formula; symmetry; system; functional; remark; result
reaction Mo(N(CH3)2)* + H* → Mo* + HN(CH3)2* on Mo(110); -; -; rev-vdW-DF2; "this method missed its lab check; the saddle is only one stage's, and another may be higher; DFT didn't follow the whole path"; E_a relative to separately adsorbed reactants 1.25 eV
Si–N bond cleavage in Si(OH)3-NHCH3 (a cluster model of SiCN) by F⁻ in aqueous solution; -; 3 further explicit waters, etchant at 1 mol/L, associative path; B3LYP-D4/C-PCM; "this method missed its lab check; ωB97M-V's Si-N barriers are far below those from measured etch rates"; ΔG at 25 °C from the lower to the upper of the two points defining the ωB97M-V barrier 51.1 kJ mol⁻¹
Sn on W's site in free-standing monolayer 2H-WSe2; -; -; r2SCAN+rVV10; such values missed their lab check; "(+1/0) donor level above the valence band 0.13 eV; donor ionization energy (+1/0) 1.58 eV; (+1/0) transition level referenced to vacuum -5.22 eV; acceptor ionization energy (0/−1) 0.92 eV; (0/−1) acceptor level below the conduction band 0.78 eV; (0/-1) transition level referenced to vacuum -4.43 eV"
H-terminated Si(001)-(2×1); -; reaction SiCl2(g) + H* → SiHCl2* (insertion in a surface bond) at a surface Si atom, 2.36 nm² cell; r2SCAN+rVV10; -; "ΔE_ZPE of the intrinsic activation barrier (adsorbed state → TS) -0.02 eV; change in the transition-state energy on including ZPE, versus separated reactants -0.01 eV; ZPE(adsorbed state before reaction) − ZPE(separated reactants) 0.02 eV; zero-point energy correction to the reaction energy from the separated reactants to the product 0.07 eV"
S at the Cu/TiN coincidence phase boundary with (111) planes facing each other and Ti-terminated TiN; -; substituting on the most open Cu site, one solute atom per 0.66 nm², matched at 4:3 surface cells, rotated by 30°, TiN strained by -2.4% and -2.4%; r2SCAN; "not checked against measurements; an idealized interface, with no sites tried inside the TiN"; dopant or impurity segregation energy, bulk Cu substitutional site as zero (negative if trapped) -1.16 eV
single gas-phase pair of neutral Ba and Re atoms; -; lowest electronic state found, the interaction energy over the bare nuclei's repulsion; scalar-relativistic r2SCAN; not checked against measurements; "screening function at r = 0.4 Å 0.0581; screening function at r = 0.45 Å 0.0453; screening function at r = 0.5 Å 0.0362; screening function at r = 0.6 Å 0.0239; screening function at r = 0.7 Å 0.0161; screening function at r = 0.8 Å 0.0109"
the gas-phase dissociation ScCl2(OEt) → ScCl(OEt) + Cl; -; -; CCSD(T)//ωB97X-D3(BJ); not checked against measurements; bond dissociation energy (BDE) at 0 K 5.32 eV
3C polytype of SiC (F-43m) in which indium substitutes for 1.56% of the carbon atoms (7.6×10²⁰ dopants per cm³); -; periodic array of neutral dopants, at the undoped r2SCAN lattice, no spin-orbit coupling; LAK on r2SCAN geometries; not checked against measurements; "doping-induced shift of the lowest level of the split valence band edge (majority spin) -0.116 eV; majority-spin VB edge spectral weight in the lowest split component 88 %; ΔE_VBM (doped − undoped, 2nd-lowest sublevel, maj. spin) 1.610 eV; VBM spectral weight in the second lowest of its split levels (majority spin) 8 %"
gaseous SnFI; -; name: fluoroiodotin; ωB97X-D3(BJ); -; E_ZPE 0.059 eV
electron-induced dipolar dissociation of gaseous VH4 into H⁻ and rearranged VH3⁺; -; -; PBE0-D3(BJ)//ωB97X-D3(BJ); not checked against measurements; thermochemical threshold at 0 K 7.83 eV
single gas-phase pair of neutral Cl and Sb atoms; -; lowest electronic state found, head-on collision, by centre-of-mass energy; scalar-relativistic CCSD(T); not checked against measurements; r_min at 1000 eV 0.587 angstrom
gaseous PH2I; -; name: iodophosphine; PBE0-D3(BJ)//ωB97X-D3(BJ); not checked against measurements; "first adiabatic ionization energy 9.11 eV; electron affinity (vertical) 0.16 eV; adiabatic electron affinity (AEA) 1.24 eV; anion vertical detachment energy 2.36 eV"
dissociation of adsorbed SiHCl3 into adsorbed SiCl3 and H on Rh(211); -; -; RPBE//rev-vdW-DF2; "it probably has a faster way to split; further bonds break past the saddle"; transition-state energy relative to the gas-phase reactant 0.40 eV
reaction Ru(dmbd)(CO)3* → Ru(CO)3* + dmbd* on Ru(0001) precovered with 7.5 H per nm²; -; 1.59 nm² cell, dmbd: 2,3-dimethylbutadiene; harmonic transition-state theory on RPBE//rev-vdW-DF2; "DFT didn't follow the whole path; may be too fast, as any rise to the separated fragments isn't counted"; log₁₀ of the reaction probability per gas-surface collision at 300 °C, without blocking by the layer -12.6
amorphous In-Zn-O with In:Zn = 1:5; -; "O atom (bonded to 1 In and 3 Zn; 3.60 Å from the defect) at an O vacancy (charge +2; the missing O was bonded to 2 In and 2 Zn; nearest metals In at 1.8 Å, Zn at 2.2 Å, Zn at 2.5 Å, In at 2.9 Å and Zn at 3.2 Å)"; LAK on r2SCAN geometries; "such values missed their lab check; a learned potential made the glass"; ¹⁷O quadrupole coupling C_Q (eQV_zz/h) 2.07 MHz
amorphous Ga-Zn oxide (Ga:Zn = 5:1); -; "Ga atom (neighbours O at 1.82, 1.87, 1.94 and 1.97 Å; nearest metal Ga at 2.84 Å; 1.64 Å from the defect) at an O vacancy holding one H (charge 0; as H on metal; the missing O was bonded to 3 Ga; nearest metals Ga at 1.6 Å, Ga at 1.7 Å, Ga at 1.9 Å, Zn at 3.2 Å and Ga at 3.3 Å)"; r2SCAN; "a learned potential made the glass; this form is never the stable one in HSE06"; "s-like net spin within the atom's PAW radius 0.035 electrons; p-projected spin density integrated over the atomic PAW sphere 0.035 electrons; n_d↑ − n_d↓ in the atom's PAW sphere 0.013 electrons"
gas-phase ion-pair process e⁻ + Co(O2CH)2 → Co(O2CH)⁺ + O2CH⁻ + e⁻; -; -; B2GP-PLYP-D3(BJ)//ωB97X-D3(BJ); not checked against measurements; thermochemical threshold at 0 K 9.02 eV
alpha-quartz SiO2; P3221; F_{O}-P_{Si}, charge -1, spin 1/2, about C1 symmetry, nucleus: O with 2 Si at 1.59 to 1.71 Å, 2.98 Å from the atom with the most spin; HSE06; this charge is never the stable one; "oxygen-17 hyperfine interaction tensor eigenvalue closest to zero -55.4 MHz; principal component of A(¹⁷O) with the second-largest magnitude -56.1 MHz; largest-magnitude principal value of the ¹⁷O hyperfine tensor -65.0 MHz; core correction A_1c to the ¹⁷O Fermi-contact hyperfine coupling 0.83 MHz"
gas-phase protolysis Ru(EtCp)(dmpd) + HCOOH → Ru(EtCp)(HCOO) + Hdmpd; -; Hdmpd: 2,4-dimethyl-1,3-pentadiene, dmpd: 2,4-dimethylpentadienyl; ωB97X-D3(BJ); -; "Ru-O distance (new bond, first product) 2.17 angstrom; Mayer bond order of the first product's new ruthenium–oxygen bond 0.77; Hirshfeld partial charge on the Ru atom of the first product 0.37 e; H-C bond length in the second product (bond formed by the reaction) 1.10 angstrom; H–C Mayer bond order in the second product (new bond) 0.96"
the asymmetric 81° grain boundary (4 -1 -3)/(2 -1 -15) in D023 Al3Zr; -; -; RPBE; not checked against measurements; grain boundary energy per unit area 1.09 J m⁻²
non-crystalline InGaZnO4 formed by cooling at 3 kelvin per picosecond; -; "Zn atom (neighbours O at 1.93, 1.98, 2.05 and 2.20 Å; nearest metal Ga at 2.78 Å; 1.87 Å from the defect) at an O vacancy (charge +1; the missing O was bonded to 1 In, 1 Ga and 2 Zn; nearest metals Zn at 1.9 Å, Ga at 2.0 Å, In at 2.5 Å, Zn at 2.9 Å and Ga at 3.7 Å)"; HSE06 on r2SCAN geometries; "a learned potential made the glass; this form is never the stable one in HSE06"; "s-like net spin within the atom's PAW radius 0.010 electrons; p-projected spin density integrated over the atomic PAW sphere 0.015 electrons; n_d↑ − n_d↓ in the atom's PAW sphere 0.020 electrons"
dissociative attachment process e + InBr3(C2H4) → Br⁻ + InBr2(C2H4) in the gas phase; -; -; B2GP-PLYP-D3(BJ)//ωB97X-D3(BJ); not checked against measurements; thermochemical threshold at 0 K 0.06 eV
lone Ta atom on free-standing trigonal-prismatic (1H) monolayer MoS2 with two O replacing the stacked S pair of one column; -; at the transition state for passing through; r2SCAN+rVV10; -; "out-of-plane distance from the centre plane of the sheet 1.06 angstrom; Bader charge on the Ta atom 1.88 e; site-projected moment of Ta (Hirshfeld scheme) 0.18 Bohr magnetons; N↑ − N↓ 1 Bohr magnetons; shortest Ta-O distance 1.91 angstrom; shortest Ta-S distance 2.37 angstrom"
gaseous TaCl4(dmp)⁻; -; doublet, anion of: tetrachloro(3-dimethylaminopropyl)tantalum; ωB97X-D3(BJ); -; "C-Ta-N bond angle 76 degrees; θ_min(Cl–Ta–Cl) 90 degrees; maximum Cl–Ta–Cl valence angle 177 degrees; minimum Cl-Ta-N angle 81 degrees; largest Cl–Ta–N bond angle 171 degrees"